Compound, Symmetry, Case, Theory, Single-crystal elastic constant C33 [GPa], Single-crystal elastic constant C44 [GPa], Polycrystalline Poisson's ratio ν (Hill average), vL (polycrystal) [km s⁻¹], Isotropic aggregate VS [km s⁻¹], Debye temperature from elastic constants [K]
W3Ru4Ti, I4/mmm, -, r²SCAN, 425.2, 106.5, 0.338, 5.534, 2.739, 373.0
Ca2TaCo4Si3, P-4m2, in the unit cell of Ca2TaIr4Si3, r²SCAN, 56.23, 50.39, 0.200, 4.514, 2.764, 349.9
Sc2Rh4TlAl, P4/mmm, -, r²SCAN, 238.8, 91.57, 0.296, 5.343, 2.874, 380.9
LaLiIn5, P4/mmm, -, GGA-PBEsol, 98.07, 25.16, 0.257, 3.534, 2.022, 230.3